DFT results

formula; system; method; remark; result
low-cristobalite SiO₂(101) carrying 4.9 single (Q³) SiOH groups per 100 Å²; "reaction Si-O-H* + Ti(OMe)4 → Si-O-Ti(OMe)3* + MeOH (next cycle's ligand exchange; following O-H* + SiCl4 → O-SiCl3* + HCl and then O-SiCl3* + H2O → O-SiCl2(OH)* + HCl and then O-SiCl2(OH)* + H2O → O-SiCl(OH)2* + HCl and then O-SiCl(OH)2* + H2O → O-Si(OH)3* + HCl; the grafted Si is bonded to one O of the surface), cell area 1.63 nm²"; r2SCAN+rVV10; -; "TS bond length of the new H-O bond 1.28 Å; TS bond length of the new Ti-O bond 2.21 Å; saddle-point distance R(O···H) of the bond broken in the reaction 1.14 Å; saddle-point distance R(Ti···O) of the bond broken in the reaction 2.04 Å; lower bound on the imaginary barrier frequency ω‡ 480 1/cm"
hydroxylated m-HfO₂(1̄11) (2.3 terminal OH nm⁻², 2.3 bridging OH nm⁻²); "reaction O-H* + O-Mg(OH)* → (O)2Mg* + H2O (condensation; following O-H* + MgCp2 → O-Mg(C5H5)* + CpH and then O-Mg(C5H5)* + H2O → O-Mg(OH)* + CpH; the grafted Mg is bonded to two O and one OH of the surface), cell area 1.31 nm²"; r2SCAN+rVV10; -; "TS bond length of the new H-O bond 1.15 Å; saddle-point distance R(O···H) of the bond broken in the reaction 1.31 Å; saddle-point distance R(Hf···O) of the bond broken in the reaction 5.42 Å; saddle-point distance R(Mg···O) of the bond broken in the reaction 1.97 Å; lower bound on the imaginary barrier frequency ω‡ 595 1/cm"
hydroxylated rutile SnO₂(110) with 4.7 terminal and 4.7 bridging OH groups per nm²; "reaction O-H* + O-Sn(OMe)3* → (O)2Sn(OMe)2* + MeOH (later ligand exchange; following O-H* + Sn(OMe)4 → O-Sn(OMe)3* + MeOH; the grafted Sn is bonded to one O and one OH of the surface), 1.29 nm² supercell"; r2SCAN+rVV10; "sensitive to the slab's thickness; the starting surface has a lower form"; "transition-state interatomic distance of the H–O bond made in the reaction 1.21 Å; R(O-H) in the transition-state geometry, bond broken 1.24 Å; R(Sn-O) in the transition-state geometry, bond broken 2.13 Å; lower-bound estimate of the transition structure's imaginary frequency 976 1/cm"